{"compound": "Ti₃MoSi₃Ge", "space_group": "Pm", "system": "under biaxial strain of +3% in the (001) plane, other dimensions fixed", "method": "DFT-PBEsol", "calculated band-gap energy [eV]": 0.0}
{"compound": "Cu₂ClI", "space_group": "P3m1", "method": "DFT-PBEsol", "average volume per atom [A^3/atom]": 22}